Computed values

c-boron nitride, Mg at an interstitial site, neutral charge state
functional: r2SCAN + T-matrix and Boltzmann transport
remark: this method missed its lab check
defect density required to reduce the lattice thermal conductivity by 10% at room temperature: 2.3e+18 cm⁻³
defect density required to reduce the lattice thermal conductivity by 50% at room temperature: 3.1e+19 cm⁻³

zinc blende carborundum, Pt at an interstitial site, +2 charge state, excluding phonon scattering by free carriers
functional: HSE06 (partly with r2SCAN force constants) + T-matrix and Boltzmann transport
remark: the same calculation in r2SCAN missed its lab check on dopants that give free carriers; the defect's scattering is probably a little low; may not be converged in the phonon mesh; from a small supercell, whose images affect the defect strongly
defect density required to reduce the lattice thermal conductivity by 10% at room temperature: 1.3e+18 cm⁻³
defect density required to reduce the lattice thermal conductivity by 50% at room temperature: 2.2e+19 cm⁻³

MgO (space group Fm-3m), Hf on Mg's site, charge +1, 1 unpaired electron, no free-carrier scattering
functional: PBEsol (partly with r2SCAN force constants) + T-matrix and Boltzmann transport
remark: the same calculation in r2SCAN missed its lab check on dopants that give free carriers; the defect's scattering is probably a little low; leaves out scattering by the defect's spin or reorientation; the force constants are rough; sensitive to a small gap between the defect's levels
defect density required to reduce the lattice thermal conductivity by 10% at room temperature: 9.6e+18 cm⁻³
defect density required to reduce the lattice thermal conductivity by 50% at room temperature: 1.5e+20 cm⁻³

zinc-blende BP (space group F-43m), interstitial Al, charge +2, 1 unpaired electron, no free-carrier scattering
functional: PBEsol (partly with r2SCAN force constants) + T-matrix and Boltzmann transport
remark: the same calculation in r2SCAN missed its lab check on dopants that give free carriers; leaves out scattering by the defect's spin or reorientation; from a small supercell, whose images affect the defect strongly; sensitive to a small gap between the defect's levels
defect density required to reduce the lattice thermal conductivity by 10% at room temperature: 4.5e+18 cm⁻³
defect density required to reduce the lattice thermal conductivity by 50% at room temperature: 7.1e+19 cm⁻³

rutile SnO2 (space group P42/mnm), Ga on Sn's site, charge +1, no free-carrier scattering, averaged over directions
functional: HSE06 (partly with r2SCAN force constants) + T-matrix and Boltzmann transport
remark: the same calculation in r2SCAN missed its lab check on dopants that give free carriers; the defect's scattering is probably a little low
defect density required to reduce the lattice thermal conductivity by 10% at room temperature: 1.7e+19 cm⁻³
defect density required to reduce the lattice thermal conductivity by 50% at room temperature: 2.5e+20 cm⁻³

bixbyite diindium trioxide, Bi substitutional on In, In site with C2 symmetry, charge state +2, free-carrier scattering neglected
functional: r2SCAN + T-matrix and Boltzmann transport
remark: this method missed its lab check on dopants that give free carriers; the defect's scattering is probably a little low
defect density required to reduce the lattice thermal conductivity by 10% at room temperature: 1.2e+20 cm⁻³

zinc blende indium monophosphide (space group F-43m), Pt at an interstitial site, neutral charge state
functional: r2SCAN + T-matrix and Boltzmann transport
remark: this method missed its lab check; rough, as an atom is too loosely held to be harmonic
defect density required to reduce the lattice thermal conductivity by 10% at room temperature: 4.8e+17 cm⁻³
defect density required to reduce the lattice thermal conductivity by 50% at room temperature: 9.3e+18 cm⁻³